Calculated properties

crystal & symmetry & system & functional & remark & result \\
\hline
B₅N₂PAs₂ & Cm & Va(N)× (site 1 of 2), 30-atom host supercell & MN15-L & - & cell spin magnetic moment 1 μ_B; maximum site-projected spin moment 0.284 μ_B \\
SrCaNI & P63mc & neutral Ca vacancy, 32-atom cell & MGGAC & - & cell spin magnetic moment 1.983 μ_B; maximum site-projected spin moment 0.454 μ_B \\
In₃GaSe₃S & - & Zn(Ga) in a sheet, 1 in every 4 substituted & WC & - & cell spin magnetic moment 1 μ_B; maximum site-projected spin moment 0.241 μ_B \\
Cu₂MnGaSe₄ & I4̄2m & Ge(Ga), 1 in every 4 substituted & HSE03 & - & cell spin magnetic moment 17 μ_B; maximum site-projected spin moment 4.334 μ_B \\
Cs₂CaI₄ & I4/mmm & Se(I) (2-fold site), 1 in every 20 substituted & r2SCAN+D3(BJ)-ATM & - & cell spin magnetic moment 1 μ_B; maximum site-projected spin moment 0.682 μ_B \\
Y₂GeMoO₈ & I4̄ & In(Ge), 1 in every 4 substituted & mBEEF & - & cell spin magnetic moment 1 μ_B; maximum site-projected spin moment 0.117 μ_B \\
BaSrCu₂S₂F₂ & P4mm & Va(F)×, 32-atom host supercell & RS-DDH & doubtful & cell spin magnetic moment 1 μ_B \\
ordered ZnSe₀.₅Te₀.₅ & P3m1 & Bi(Te) (site 4 of 4), 1 in every 12 substituted & DFT (PBEsol) & doubtful: the moment doesn't fit the electron count, so bands are partly filled on this k-mesh & cell spin magnetic moment 0.526 μ_B; maximum site-projected spin moment 0.084 μ_B \\